First-principles data

ωB97M-V/C-PCM//B3LYP-D4 run on cleavage of the Si–O bond in Si(CH3)2(OH)-OSi(OH)3, a molecular model of low-k organosilicate glass, by the H2F3⁻ ion in water, microsolvated by 3 extra waters, 1 mol/L etchant, associative route, not the most favorable path found (remark: this method missed its lab check) finished: Gibbs energy barrier at 25 °C (largest rise from the reactants or any minimum reached first) = 73.4 kJ/mol
DLPNO-CCSD(T)/CBS//B3LYP-D4 plus ωB97M-V/SMD solvation run on aqueous Si–N bond cleavage in Si(NH2)2(OH)-NH2 (Si3N4 cluster model) by H2O with the assistance of NH3, extra explicit H2O: 3, etchant: 1 mol/L, pathway: direct, no adduct (remark: this method missed its lab check; ωB97M-V's Si-N barriers are far below those from measured etch rates) finished: Gibbs energy barrier at 25 °C (largest rise from the reactants or any minimum reached first) = 65.6 kJ/mol, log10 of the Eyring rate per bond in s⁻¹ (25 °C, 1 mol/L of etchant) = 1.3